MoTeS4 (space group P2/m) | r2SCAN+rVV10 (remark: without LO-TO splitting) | highest Γ-point phonon frequency 317 cm^-1
Al2 In1 N1 P2 (space group P3m1) | PET-OMAD-S (machine-learned potential) (remark: without LO-TO splitting) | highest Γ-point phonon frequency 675 cm^-1
Mg4GeSe5 (space group I4/m), +1% biaxial strain in the (001) plane | PBEsol (remark: without LO-TO splitting) | highest Γ-point phonon frequency 220 cm^-1
Co1 In1 (space group Pm3̄m) | HSE06 (remark: doubtful; without LO-TO splitting) | highest Γ-point phonon frequency 157 cm^-1